We ran LDA on monoclinic (P21/c) ZrO2 with Al on 12.5% of the cation sites and compensating vacancies on 3.12% of the O sites, with the dopants filling adjacent cation planes in turn, normal to the polar phase's a axis (no external stress, supercell composition Zr₂₈Al₄O₆₂) (remark: not checked against measurements) and found that its pseudocubic lattice parameter, shortest axis is 5.075 Å, its intermediate-length cell edge in the pseudocubic setting is 5.113 Å and its length of the longest pseudocubic cell edge is 5.183 Å.
When t-phase ZrO₂ (P42/nmc) with 6.25% Sc (cation-site basis) and 1.56% compensating O vacancies (O-site basis) (polar-phase (001) in-plane lattice, ε_∥ = +1%, this phase in its lowest-energy epitaxial orientation, single quasirandom Zr₃₀Sc₂O₆₃ supercell) is calculated with GGA-PBEsol (remark: not checked against measurements), the pseudocubic lattice parameter, shortest axis is 5.038 Å, the intermediate-length cell edge in the pseudocubic setting is 5.100 Å and the length of the longest pseudocubic cell edge is 5.299 Å.